hydroxylated monoclinic-phase ZrO2(-111) slab with 2.3 on-top OH, 2.3 bridging OH and 2.3 H2O per nm², reaction O-H* + SiH3(NiPr2) → O-SiH3* + HNiPr2 (first ligand exchange), 1.33 nm² supercell
functional: RPBE//r²SCAN+rVV10
remark: r2SCAN+rVV10 missed its lab check on barriers; other bonds change too
activation barrier (from the adsorbed state): 0.12 eV
transition-state energy (relative to the separated reactants): 1.09 eV
reverse barrier (from the adsorbed products): 0.72 eV

α-cristobalite SiO2(101) with 4.9 ≡Si-OH per nm² (one OH per surface Si bearing it), etch step (*O)2SiF2 + HF(g) + NH3(g) → (*O)SiF3 + *OH + NH3(g) (HF breaking the Si-O back bond, with NH3 as the proton's relay; once the site has reacted with 1 HF), 1.63 nm² supercell
functional: ωB97M-V//r²SCAN+rVV10 with a CCSD(T) cluster correction
remark: r2SCAN+rVV10 missed its lab check on barriers; a higher saddle may lie on the way
activation barrier (from the adsorbed state): 0.57 eV
transition-state energy (relative to the separated reactants): -0.76 eV
reverse barrier (from an intermediate): 0.51 eV
overall barrier (largest rise from any state to a later one, desorption included): 1.03 eV